HfRuIrIn (space group F-43m), (110) face by DFT (PBEsol) → electron work function 4.5 eV
Ta2Si (space group I4/mcm), (332) face by DFT (r2SCAN) → electron work function 4.3 eV
Zr2CN (space group P6_3/mmc), (10-12) face by DFT (r2SCAN) → electron work function 3.4 eV
RbSrRu4As4 (space group P4/mmm), (001) surface by DFT (r2SCAN) → electron work function 1.0 eV
CsPt3In5Ga (space group P-3m1), (0001) surface by r²SCAN+rVV10 → electron work function 2.4 eV
ZrTaOs2 (space group Fm-3m), (331) face by DFT (r2SCAN) → electron work function 3.8 eV
Pt2Si (space group I4/mmm), (101) face by r²SCAN+rVV10 → electron work function 5.0 eV [experiment: Pt2Si (I4/mmm): work function = 5.6 eV (approximate mid-value of reported values)]
Ag2CoO2 (space group R-3m), (01-15) surface, no spin by r²SCAN+U+rVV10 → electron work function 4.5 eV
Ni3Ga3Ge2 (space group R3m), (11-20) face, no spin by DFT (r2SCAN) → electron work function 4.8 eV
Ta2Te (space group P4/nmm), (001) face by r²SCAN+rVV10 → electron work function 3.8 eV
LaAl3 (space group Cmcm), (111) face by DFT (r2SCAN) → electron work function 3.8 eV
Zr4W3Mo3Re2 (space group C2/m), (11-1) face by DFT (r2SCAN) → electron work function 3.0 eV